Simulation summary

gas-phase reaction HfF(NMe2)3 → HfF(NMe2)2 + NMe2 by PBE0-D3(BJ) (remark: not checked against measurements) → BDE at 298 K 371.9 kJ/mol, reaction entropy ΔS_r (298 K, 1 bar) 192 J/(mol K)
an isolated pair of neutral Ti and Sr atoms, lowest electronic state found, classical scattering by the repulsive part of the potential, by centre-of-mass energy by scalar-relativistic PBE0 (remark: not checked against measurements) → momentum-transport cross section for collisions at 100 eV 4.12 Å², momentum-transport cross section for collisions at 300 eV 2.50 Å², momentum-transport cross section for collisions at 1000 eV 1.29 Å², momentum-transport cross section for collisions at 3000 eV 0.626 Å²